DFT results

With DFT (r2SCAN), we obtain for polar orthorhombic HfO2 (space group 29) with a cation-site Ti fraction of 12.5% (unstressed, one Hf28Ti4O64 SQS, uniform polarization inversion, polar → tetragonal → reversed polar) (remark: the same calculation in r2SCAN+rVV10 missed its lab check; the tetragonal structure is distorted; real films switch at far lower fields) an intrinsic coercive field from the maximum slope of the switching path, forward of 11.2 MV/cm and a homogeneous-switching coercive field from the path's steepest slope, backward of 14.1 MV/cm.

Calculations on the polar Pca2₁ phase of Hf0.5Zr0.5O2 with 3.12 cat.% Y and 3.12 cat.% Ta (unstressed, one Hf15Zr15YTaO64 SQS, uniform polarization inversion, polar → tetragonal → reversed polar) with DFT (r2SCAN) (remark: the same calculation in r2SCAN+rVV10 missed its lab check; real films switch at far lower fields) yield an intrinsic coercive field from the maximum slope of the switching path, forward of 13.7 MV/cm and a homogeneous-switching coercive field from the path's steepest slope, backward of 13.3 MV/cm.

Calculations on wurtzite-type Al0.67Sc0.33N with gadolinium substituted on 8.33% of the cation sites (zero stress, single Al28Sc16Gd4N48 SQS, homogeneous polarization switching via the nonpolar h-BN-like phase) with DFT (PBEsol) (remark: the same calculation in r2SCAN+rVV10 missed its lab check; real films switch at far lower fields) yield an intrinsic coercive field from the maximum slope of the switching path, forward of 10.2 MV/cm and a homogeneous-switching coercive field from the path's steepest slope, backward of 10.4 MV/cm.

Calculations on polar orthorhombic (Pca21) Hf0.5Zr0.5O2 with Sb on 18.8% of the cation sites and compensating vacancies on 4.69% of the O sites (stress-free, one quasi-random Hf13Zr13Sb6O61 cell, uniform polarization reversal with oxygen crossing the cation planes, through Pbcm) with DFT (r2SCAN) (remark: the same calculation in r2SCAN+rVV10 missed its lab check; real films switch at far lower fields) yield an intrinsic coercive field from the maximum slope of the switching path, forward of 16.4 MV/cm and a homogeneous-switching coercive field from the path's steepest slope, backward of 13.0 MV/cm.

With DFT (LDA), we obtain for polar orthorhombic (Pca21) HfO2 with Mn on 6.25% of the cation sites and compensating vacancies on 3.12% of the O sites (stress-free, one quasi-random Hf30Mn2O62 cell, uniform polarization reversal with oxygen crossing the cation planes, through Pbcm) (remark: the same calculation in r2SCAN+rVV10 missed its lab check; real films switch at far lower fields) an intrinsic coercive field from the maximum slope of the switching path, forward of 17.8 MV/cm and a homogeneous-switching coercive field from the path's steepest slope, backward of 17.7 MV/cm.

With r2SCAN+rVV10, we obtain for HfO2 (polar orthorhombic, No. 29) doped with Ta on 6.25% of cation sites and N on 3.12% of anion sites (unstressed, one Hf30Ta2O62N2 SQS, uniform polarization inversion, polar → tetragonal → reversed polar) (remark: this method missed its lab check; the tetragonal structure is distorted; real films switch at far lower fields) an intrinsic coercive field from the maximum slope of the switching path, forward of 17.7 MV/cm and a homogeneous-switching coercive field from the path's steepest slope, backward of 21.0 MV/cm.

With DFT (LDA), we obtain for wurtzite-type AlN with ytterbium substituted on 16.7% of the cation sites (zero stress, single Al40Yb8N48 SQS, homogeneous polarization switching via the nonpolar h-BN-like phase) (remark: the same calculation in r2SCAN+rVV10 missed its lab check; real films switch at far lower fields) an intrinsic coercive field from the maximum slope of the switching path, forward of 21.9 MV/cm and a homogeneous-switching coercive field from the path's steepest slope, backward of 21.8 MV/cm.

With r2SCAN+rVV10, we obtain for polar orthorhombic (Pca2_1) HfO2, W on 6.25% of cation sites, compensating cation vacancies on 3.12% of cation sites (no applied stress, Hf29W2O64 quasirandom supercell (one configuration), homogeneous reversal via polar-spacer layer interchange) (remark: this method missed its lab check; real films switch at far lower fields) an intrinsic coercive field from the maximum slope of the switching path, forward of 13.2 MV/cm and a homogeneous-switching coercive field from the path's steepest slope, backward of 12.6 MV/cm.

With r2SCAN+rVV10, we obtain for ZrO2 (polar orthorhombic Pca2₁) doped with Sr on 3.12% of the cation sublattice and charge-balanced by vacancies on 1.56% of O sites ((001) film, -3% biaxial strain, Zr31SrO63 SQS cell, homogeneous polarization switching via the tetragonal phase) (remark: this method missed its lab check; real films switch at far lower fields) an intrinsic coercive field from the maximum slope of the switching path, forward of 9.2 MV/cm and a homogeneous-switching coercive field from the path's steepest slope, backward of 7.2 MV/cm.

With DFT (PBEsol), we obtain for ZrO2 (polar orthorhombic Pca2₁) doped with Y on 6.25% of the cation sublattice and charge-balanced by vacancies on 1.56% of O sites ((111) film with ε_xx = ε_yy = 0% in the film plane, one Zr30Y2O63 SQS supercell, homogeneous reversal, former spacer layers carrying the polarization afterwards and former polar layers acting as spacers) (remark: the same calculation in r2SCAN+rVV10 missed its lab check; real films switch at far lower fields) an intrinsic coercive field from the maximum slope of the switching path, forward of 7.3 MV/cm and a homogeneous-switching coercive field from the path's steepest slope, backward of 5.4 MV/cm.

With DFT (PBEsol), we obtain for Hf0.5Zr0.5O2, polar orthorhombic phase (Pca21) ((001) layer under equibiaxial strain of +2%, one Hf16Zr16O64 special quasi-random cell, domain-wall-free switching through Pbcm with oxygen displaced across the cation layers) (remark: the same calculation in r2SCAN+rVV10 missed its lab check; real films switch at far lower fields) an intrinsic coercive field from the maximum slope of the switching path, forward of 15.3 MV/cm and a homogeneous-switching coercive field from the path's steepest slope, backward of 15.5 MV/cm.

With r2SCAN+rVV10, we obtain for polar orthorhombic (Pca21) ZrO2 with Y on 6.25% of the cation sites, Ce on 3.12% of the cation sites and compensating vacancies on 1.56% of the O sites (stress-free, one quasi-random Zr29Y2CeO63 cell, uniform polarization reversal with the polar and spacer layers swapping roles) (remark: this method missed its lab check; real films switch at far lower fields) an intrinsic coercive field from the maximum slope of the switching path, forward of 7.1 MV/cm and a homogeneous-switching coercive field from the path's steepest slope, backward of 4.6 MV/cm.

Calculations on wurtzite AlN with In on 16.7% of the cation sites ((0001) film at 0% biaxial strain, one quasi-random Al40In8N48 cell, uniform polarization reversal through the layered hexagonal structure) with r2SCAN+rVV10 (remark: this method missed its lab check; real films switch at far lower fields) yield an intrinsic coercive field from the maximum slope of the switching path, forward of 40.4 MV/cm and a homogeneous-switching coercive field from the path's steepest slope, backward of 40.2 MV/cm.

With DFT (r2SCAN), we obtain for ZrO2 (polar orthorhombic Pca2₁) doped with Gd on 6.25% of the cation sublattice and charge-balanced by vacancies on 1.56% of O sites ((001) layer under equibiaxial strain of +2%, one Zr30Gd2O63 special quasi-random cell, domain-wall-free switching through Pbcm with oxygen displaced across the cation layers) (remark: the same calculation in r2SCAN+rVV10 missed its lab check; real films switch at far lower fields) an intrinsic coercive field from the maximum slope of the switching path, forward of 16.1 MV/cm and a homogeneous-switching coercive field from the path's steepest slope, backward of 14.9 MV/cm.

Calculations on polar orthorhombic Hf0.5Zr0.5O2 (space group 29) with a cation-site Ge fraction of 6.25% ((001) film, -3% biaxial strain, Hf15Zr15Ge2O64 SQS cell, homogeneous polarization switching via the tetragonal phase) with r2SCAN+rVV10 (remark: this method missed its lab check; real films switch at far lower fields) yield an intrinsic coercive field from the maximum slope of the switching path, forward of 14.7 MV/cm and a homogeneous-switching coercive field from the path's steepest slope, backward of 14.7 MV/cm.

Calculations on polar orthorhombic ZrO2 (space group 29) with a cation-site Si fraction of 6.25% ((001) film, -2% biaxial strain, Zr30Si2O64 SQS cell, homogeneous polarization switching via the tetragonal phase) with r2SCAN+rVV10 (remark: this method missed its lab check; the path passes a structure below both polar states; real films switch at far lower fields) yield an intrinsic coercive field from the maximum slope of the switching path, forward of 17.1 MV/cm and a homogeneous-switching coercive field from the path's steepest slope, backward of 17.1 MV/cm.